First-principles data

HSE06 run on ZrSn2CuN in P4/mmm, No. 123 finished: volume per atom = 18.8 A^3/atom
HSE06 run on MoNi in P4/mmm, No. 123 finished: volume per atom = 12.7 A^3/atom